DFT results

1. monoclinic ordered LiIn2BiSe0.5S1.5 (#5): DFT (LDA) (remark: doubtful: it includes the strain energy of another functional's geometry) alloy formation enthalpy from the I-4m2 parent compounds LiIn2BiSe2 and LiIn2BiS2 0.370 meV atom⁻¹